Calculated properties

monoclinic C2 Cu1 F12 Fe2 Ge1 O4 [C2/c, monoclinic] / r2SCAN+U+rVV10 / volume: 12.8 Å³/atom
Ti2Cr3Ge4 [Pnma] / r²SCAN / volume: 15.1 Å³/atom
Nb3C2Sb [P63/mmc] / r²SCAN / volume: 14.3 Å³/atom
W9C [I4/mmm] / r²SCAN / volume: 15.0 Å³/atom
trigonal Ba1 Ta3 Zn5 [P-3m1, trigonal] / r²SCAN / volume: 20.8 Å³/atom
monoclinic Al1 O5 Sc1 Ti1 [P21/c, monoclinic] / r²SCAN / volume: 10.3 Å³/atom
triclinic Co1 F6 Fe1 [P-1, triclinic] / r2SCAN+U / volume: 14.4 Å³/atom
monoclinic Ag2 Ge3 Ti3 [P21/m, monoclinic] / r²SCAN / volume: 16.4 Å³/atom
tetragonal As2 B1 K3 [P42/mnm, tetragonal] / SCAN / volume: 33.7 Å³/atom
triclinic F7 Fe1 Zr1 [P-1, triclinic] / r2SCAN+U+rVV10 / volume: 12.3 Å³/atom
hexagonal Cr3 Ga1 Ge2 Ti3 [P-62m, hexagonal] / r²SCAN / volume: 14.9 Å³/atom
hexagonal C1 N3 Ta1 [P63/m, hexagonal] / r2SCAN+rVV10 / volume: 10.6 Å³/atom
Cu3Cd2Zn [R-3m] / r2SCAN+rVV10 / volume: 14.4 Å³/atom
orthorhombic In1 N5 Si1 Zr2 [Pnma, orthorhombic] / r²SCAN / volume: 12.5 Å³/atom
tetragonal Nb5 O7 [P4/mmm, tetragonal] / r²SCAN / volume: 12.2 Å³/atom
monoclinic Mo1 N5 Zr3 [C2/m, monoclinic] / r²SCAN / volume: 11.7 Å³/atom